DFT results

formula  space group  system  theory  remark  result
Co2CuPt2 (110) surface  No. 44  8.5 Å film  PBEsol  -  mean distance to the nearest neighbour 2.471 Å; distance between the film's outermost nuclei 6.518 Å; shortest distance between two atoms 2.407 Å
Al2Au6Cu (001) surface  No. 69  18.6 Å film  HSE06  -  density of states within about 0.2 eV of the Fermi level 0.236 states/eV per atom
La6SbTe3S2  C2/m  (010) surface, 19.6 Å film  r2SCAN  -  surface energy 0.9 J/m2
PtS6V2  -  free-standing 2D crystal  optB86b-vdW  -  density of states within about 0.4 eV of the Fermi level 0.236 states/eV per atom
SiW  No. 129  germanium substitutional on silicon (GeSi), 1 in 16  r2SCAN+SOC  -  substitution energy 0.8 eV
CdIn2GeN4  I-42m  neutral Cd vacancy, 32-atom cell  mTASK  -  net spin moment of the cell 2 μB; largest spin moment on one atom 0.438 μB
Al3Cd2MgSc2  No. 71  -  PBEsol  doubtful: the cell and its end members may not have kept one structure  energy of mixing from Mg2ScCd and Al2ScCd in the I4/mmm structure 16.38 meV/atom
Ca2Cu4Mg  No. 140  -  PET-OMAD-S (machine-learned potential)  -  volume 20 Å³/atom
NbS3-I  P-1  Mn substituting for Nb (site 2 of 2), 1 in 8  r2SCAN+rVV10  -  net spin moment of the cell 4.001 μB; largest spin moment on one atom 3.850 μB
RuRhTe4  P21/c  neutral Te vacancy (next to 2 Rh, 1 Ru and 1 Te), 24-atom cell, from the pure elements  PET-OMat-S (machine-learned potential)  -  formation energy 2.0 eV
HfPt2Au  P4/mmm  (110) surface, 9.7 Å film  r2SCAN+SOC  -  density of states within about 0.2 eV of the Fermi level 0.374 states/eV per atom
Se3TaTl (001) surface  No. 62  7.4 Å film  PBEsol  -  surface energy 0.1 J/m2
vanadium(III) oxyfluoride (001) surface  No. 92  12.1 Å film  r2SCAN  -  largest spin moment on one atom 1.744 μB
FeTa5  No. 12  -  PBEsol  -  bulk modulus 218 GPa
Cl6LiOs  No. 12  neutral chlorine antisite on the lithium site (ClLi), 32-atom cell  r2SCAN  -  net spin moment of the cell 0.000 μB; largest spin moment on one atom 1.710 μB
AuGaTe2  No. 1  -  HSE06+D3(BJ)  -  calculated widest gap near the Fermi level 0.460 eV; calculated gap between filled and empty levels 0.460 eV
Ba10Bi4O3  No. 139  lead substitutional on bismuth (PbBi) (9-fold site), 1 in 8  r2SCAN  -  density of states within about 0.4 eV of the Fermi level 0.438 states/eV per atom
CoCuH6K2  -  (11-20)-cut slab, about 11 Å thick (on the ordered crystal's own axes)  HSE06  -  ionization energy 3.7 eV
HfPt2S10Sn2  No. 156  neutral copper interstitial (Cu_i), 45-atom cell  DD-r2SCANH  -  calculated widest gap near the Fermi level 0.461 eV; calculated gap between filled and empty levels 0.000 eV
MnAuCuAl  F-43m  -  PBEsol  -  formation energy -0.2 eV/atom
AlGaS2Se (010) surface  No. 8  11.2 Å film  PBEsol  -  electron affinity 4.1 eV
VCu2  I4/mmm  -  r2SCAN  -  volume 12 Å³/atom
C8Si7Sn  No. 5  neutral silicon monovacancy (VSi) (site 4 of 4), 48-atom cell, from the pure elements  r2SCAN+D3(BJ)  -  formation energy 8.0 eV
AlGaSb2 (100) surface  No. 29  15.0 Å film  HSE06  -  electron affinity 4.1 eV
In2OTi6 (111) surface  No. 225  19.1 Å film  HSE06  doubtful: it includes the strain energy of another functional's geometry  surface energy 2.2 J/m2
Ca3HfPd4  P4/mmm  neutral Pd vacancy (8-fold site), 32-atom cell, from the pure elements  PBEsol  -  formation energy 1.1 eV
Sn4Zn  No. 68  -  PET-OMat-S (machine-learned potential)  -  volume 26 Å³/atom
Hf6NO  R-3  (11-20) surface, 11.0 Å film  HISS  -  calculated band gap 0.0 eV
Hf3Ti2TaN6  C2/m  (010) surface, 9.3 Å film  HSE06  -  calculated band gap 0.0 eV
TaNb3Al12  P2/m  Ga substituting for Al (site 1 of 6), 1 in 24  LDA  -  density of states within about 0.4 eV of the Fermi level 0.177 states/eV per atom
Pt4S3Se5  Cm  -  HSE06+D3  -  mean spacing of the layers 5.179 Å
SnSiS2Se2  P-1  -  rev-vdW-DF2  -  density of states within about 0.4 eV of the Fermi level 0.147 states/eV per atom